Computed values

Compound; Space group; Method; Result
tetragonal Ce2Ni3AuSn4; P-4m2, no. 115; r2SCAN; Ce-projected spin moment magnitude from a calculation with spin-orbit coupling 0.98 Bohr magnetons
triclinic TlCu2TeCl8; P-1, no. 2; r²SCAN+rVV10; "Cu-projected spin moment magnitude from a calculation with spin-orbit coupling 0.33 Bohr magnetons; total m_s (with SOC) 1.00 μB per formula unit"
NaAg2IrBr8; P-1; r²SCAN+rVV10; Ag-projected spin moment magnitude from a calculation with spin-orbit coupling 0.16 Bohr magnetons
Sr4PdTl3; P4/mmm; r2SCAN; Tl-projected spin moment magnitude from a calculation with spin-orbit coupling 0.22 Bohr magnetons
Y5Mn2Te2; Cmcm; r²SCAN+rVV10; Mn-projected spin moment magnitude from a calculation with spin-orbit coupling 3.51 Bohr magnetons
monoclinic Sr2FePtO6; P21/c, no. 14; r2SCAN; Fe-projected spin moment magnitude from a calculation with spin-orbit coupling 3.72 Bohr magnetons
orthorhombic NiIrO4; Cmmm, no. 65; r2SCAN; "Ni-projected spin moment magnitude from a calculation with spin-orbit coupling 1.45 Bohr magnetons; Ir-projected spin moment magnitude from a calculation with spin-orbit coupling 0.18 Bohr magnetons"
CoSnBr6; C2/c; r²SCAN+U+rVV10; Co-projected spin moment magnitude from a calculation with spin-orbit coupling 2.66 Bohr magnetons